Computed values

At the DFT (r2SCAN) level, Ti2Ga2Al (P4/m) shows an Im ε_inter at ħω = 3 eV of 16 and an Im ε_inter at ħω = 5 eV of 15.